HISS predicts that InGaAsP [I2₁2₁2₁] has a calculated VBM–CBM gap of 1.7 eV.